DFT results

formula  symmetry  case  functional  remark  result
HfO2  Pca21, no. 29  Be interstitial migration, polar orthorhombic, charge state +2  DFT-r2SCAN  -  migration barrier height along [0 0 1] 0.85 eV; upper-bound migration barrier for 2D percolation within the (0 1 0) plane 1.23 eV; 3D migration energy E_m (upper bound) 2.81 eV
K2Zr(BO3)2  R-3m, no. 166  vacancy on the O sublattice (VO), in the growth that favours it most  r2SCAN with HSE06 band edges  -  charge-state +2 formation energy (E_F at the VB maximum) -3.70 eV; charge-state +1 formation energy (E_F at the VB maximum) -0.94 eV; charge-state 0 formation energy (E_F at the VB maximum) 2.09 eV; charge-state -1 formation energy (E_F at the VB maximum) 7.01 eV; charge-state -2 formation energy (E_F at the VB maximum) 12.64 eV
Sr2RhSbO6  P21/c, no. 14  -  r2SCAN with HSE06 band edges  -  p-type doping limit above the VBM 0.77 eV; n-type Fermi-level limit below the conduction band edge 0.13 eV
CuPt2S4  P2/m, no. 10  (0 1 0) slab, Pt-terminated, with 2 S beneath, from the bulk band edges  DFT-HSE06  -  conduction band minimum below the vacuum level 4.7 eV
BaMgMnF7  P21/c, no. 14  (1 2 -1) slab, terminated by half a layer of F, with half a layer of F and F beneath, from the bulk band edges  r2SCAN+U  -  conduction band minimum below the vacuum level 5.7 eV
triclinic perovskite BiNiO3  -  neutral vacancy on the Ni sublattice (VNi), site 1h at 0.5 0.5 0.5, Ni-rich  r2SCAN+U  -  formation energy E_f 3.4 eV
Ca2LuRuO6  P21/c, no. 14  (0 1 0) slab, O-terminated, with O and Ca beneath  DFT-r2SCAN  -  surface energy σ 1.4 J m⁻²
m-ZrO2  -  complex of a Mg-for-Zr substitution and F at an interstitial site (Mg_Zr–F_i)  DFT-r2SCAN  Mg_Zr–F_i(-1) can rearrange into a lower defect; Mg_Zr–F_i can rearrange into a lower defect  ε(-1/-3) − E_v 1.28 eV
double perovskite Sr2CoNbO6  Fm-3m, no. 225  (3 1 1) slab, terminated by half a layer of Nb, with SrO3 beneath, from the bulk band edges  DFT-HSE06  -  ionization energy 6.6 eV
Ba3Al3P5  R-3c, no. 167  (0001) slab, terminated by 3 Ba, with 3 P beneath  r2SCAN+rVV10  -  surface energy σ 0.8 J m⁻²
LaPtAl  Pnma  (100) surface, ending in La over Al  DFT-r2SCAN  -  outward shift δz of outer La atoms with respect to mid-slab -0.12 Å
CdZnTe2  P3m1, no. 156  (10-12) slab, terminated by half a layer of Te, with Cd beneath, from the bulk band edges  r2SCAN+rVV10  -  ionization energy 5.6 eV